{"formula": "ScNbSe4", "sg": "P2/m", "xc": "rev-vdW-DF2", "density of states within about 0.2 eV of the Fermi level [states/eV per atom]": 0.210, "shear modulus (Hill average) [GPa]": 23.70, "Young's modulus (Hill average) [GPa]": 58.48}
{"formula": "MoReS4", "sg": "Cm", "case": "ultrathin sheet, layer count 2", "xc": "PBE+D3(BJ)", "density of states within about 0.2 eV of the Fermi level [states/eV per atom]": 0.463}
{"formula": "NiIrSi2", "sg": "Pmn2_1", "xc": "vdW-DF-cx", "density of states within about 0.2 eV of the Fermi level [states/eV per atom]": 0.178}
{"formula": "LaCu2Sn2(100)", "sg": "P4/nmm", "case": "9.0 Å thick layer", "xc": "LDA", "density of states within about 0.2 eV of the Fermi level [states/eV per atom]": 0.551}
{"formula": "AgCu2AuSn2", "sg": "I4mm", "xc": "PBE+D3(BJ)", "density of states within about 0.2 eV of the Fermi level [states/eV per atom]": 0.313}
{"formula": "NbWCN", "sg": "Cm", "xc": "LDA", "density of states within about 0.2 eV of the Fermi level [states/eV per atom]": 0.133}
{"formula": "bcc indium(001)", "case": "5.6 Å thick layer", "xc": "LDA", "density of states within about 0.2 eV of the Fermi level [states/eV per atom]": 0.590}
{"formula": "body-centered cubic tungsten(111)", "case": "14.6 Å thick layer", "xc": "PBEsol", "density of states within about 0.2 eV of the Fermi level [states/eV per atom]": 0.437}
{"formula": "SrRh2Ge2(101)", "sg": "I4/mmm", "case": "3.9 Å thick layer", "xc": "PBE", "density of states within about 0.2 eV of the Fermi level [states/eV per atom]": 0.770}
{"formula": "zirconium monogermanide(001)", "sg": "Fm-3m", "case": "10.8 Å thick layer", "xc": "LDA", "density of states within about 0.2 eV of the Fermi level [states/eV per atom]": 0.231}
{"formula": "TaW2", "case": "film with its surfaces parallel to the (10-10) planes, film thickness ~8 Å, {211}-oriented with respect to the parent cubic axes", "xc": "r²SCAN", "density of states within about 0.2 eV of the Fermi level [states/eV per atom]": 0.912}
{"formula": "ordered Hf0.6Zr0.4N(100)", "sg": "C2/m", "case": "14.0 Å thick layer", "xc": "PBE", "density of states within about 0.2 eV of the Fermi level [states/eV per atom]": 0.319}
{"formula": "Fe2Ni", "sg": "P-3m1", "case": "(0001) surface, 9.8 Å film", "xc": "PBE", "density of states within about 0.2 eV of the Fermi level [states/eV per atom]": 1.173, "spin polarisation near the Fermi level [%]": -76.61, "largest spin moment on one atom [μB]": 3.010}
{"formula": "NiZnSn2(10-10)", "sg": "P-3m1", "case": "3.6 Å thick layer", "xc": "PBE", "density of states within about 0.2 eV of the Fermi level [states/eV per atom]": 0.686}
{"formula": "TaGe2", "case": "(0001) film, about 9 Å thick, with Si for the outermost Ge", "xc": "PBEsol", "density of states within about 0.2 eV of the Fermi level [states/eV per atom]": 0.775}
{"formula": "LiMnAs(100)", "sg": "P4/nmm", "case": "9.6 Å thick layer", "xc": "LDA", "remark": "not the ground state", "density of states within about 0.2 eV of the Fermi level [states/eV per atom]": 0.594, "spin polarisation near the Fermi level [%]": -28.90, "largest spin moment on one atom [μB]": 2.753}
{"formula": "ordered Ta0.5Nb0.5N(100)", "sg": "Imm2", "case": "5.9 Å thick layer", "xc": "PBE", "density of states within about 0.2 eV of the Fermi level [states/eV per atom]": 0.567}
{"formula": "Ga2Cu", "case": "film with its surfaces parallel to the (110) planes, ≈10-Å-thick layer", "xc": "PW91", "density of states within about 0.2 eV of the Fermi level [states/eV per atom]": 0.342}
{"formula": "ZrTiC2", "sg": "R-3m", "case": "(11-20) surface, 6.4 Å film", "xc": "r²SCAN", "remark": "doubtful", "density of states within about 0.2 eV of the Fermi level [states/eV per atom]": 0.168}
{"formula": "TaS2", "sg": "R-3m", "xc": "rev-vdW-DF2", "density of states within about 0.2 eV of the Fermi level [states/eV per atom]": 0.489}
{"formula": "Cu3Al2(001)", "sg": "C2/m", "case": "8.5 Å thick layer", "xc": "PBEsol", "density of states within about 0.2 eV of the Fermi level [states/eV per atom]": 0.345}
{"formula": "Li2Au5", "sg": "C2/m", "xc": "PBE", "density of states within about 0.2 eV of the Fermi level [states/eV per atom]": 0.278}
{"formula": "L10 NiFe(110)", "case": "5.2 Å thick layer", "xc": "PBE", "density of states within about 0.2 eV of the Fermi level [states/eV per atom]": 0.999, "largest spin moment on one atom [μB]": 3.068}
{"formula": "Ta2VC3(010)", "sg": "Immm", "case": "6.5 Å thick layer", "xc": "PBEsol", "density of states within about 0.2 eV of the Fermi level [states/eV per atom]": 0.472}